Calculated properties

trigonal Ni$_{7}$Si$_{2}$ (space group P$\bar{3}$1m, trigonal) by r2SCAN → total magnetic moment per atom 0.2 Bohr magnetons per atom
tetragonal Pd$_{4}$Pt$_{4}$Bi (space group I4/mmm, tetragonal) by r2SCAN+rVV10 → volume 16 Å³/atom
orthorhombic Ge$_{3}$AsTe$_{4}$(141) surface (space group Imm2, orthorhombic) by r2SCAN+rVV10 (remark: perhaps lowered by a distortion) → surface formation energy 0.3 J m⁻²
BaZnSi (space group P63/mmc) by r2SCAN → formation enthalpy -0.5 eV/atom
trigonal Ni$_{6}$Cu$_{3}$Ga$_{2}$Si (space group P$\bar{3}$m1, trigonal) by r2SCAN → volume 11 Å³/atom
triclinic Y$_{2}$ZnMn$_{4}$Te$_{4}$O$_{24}$ (space group P$\bar{1}$, triclinic) by r2SCAN+U → maximum local magnetic moment 2.54 Bohr magnetons, J$_{s}$ 0.00 T, energy by which FM order is favored over the best competing order -1 meV per magnetic atom
monoclinic CuMgGa$_{2}$Si$_{3}$BN$_{8}$ (space group Pc, monoclinic) by HSE06 → formation enthalpy -0.8 eV/atom
triclinic Mg$_{23}$RuW$_{8}$O$_{48}$ (space group P1, triclinic) by r2SCANh → formation enthalpy -2.7 eV/atom
tetragonal Nb$_{2}$VO$_{3}$ (space group P4/mmm, tetragonal) by r2SCAN → formation enthalpy -2.2 eV/atom
Mg2Zn2As2Te (space group R-3m) by HSE06+D3 → formation enthalpy -0.6 eV/atom
cubic Mo$_{2}$ReAl(111) surface (space group Fm$\bar{3}$m, cubic) by r2SCAN → electron work function 4.5 eV
tetragonal Al$_{2}$GeTe(110) surface (space group I$\bar{4}$2d, tetragonal) by r2SCAN+rVV10 → E$_{vac}$ − E$_{VBM}$ 5.0 eV
Na7O2(PO4) (space group P21), (011) surface, another cut by r2SCAN → surface formation energy 0.5 J m⁻²
monoclinic ordered Cu$_{2}$Cd$_{0.5}$Zn$_{0.5}$GeO$_{4}$ (space group P2/c, monoclinic) by HSEsol → total magnetic moment per atom 0.0 Bohr magnetons per atom
tetragonal Sc$_{4}$ZrN$_{5}$ (space group I4/m, tetragonal) by r2SCAN → mass density 4.93 g cm⁻³, energy relative to the most stable decomposition products -1 meV atom⁻¹, cohesive energy (E$_{coh}$) 6.75 eV/atom, total DOS at the Fermi energy 0.15 per eV per atom
monoclinic LiAgMg$_{2}$Pd(PO$_{4}$)$_{2}$(SO$_{4}$) (space group C2/c, monoclinic) by r2SCAN+rVV10 → theoretical E$_{g}$ (direct) 1.27 eV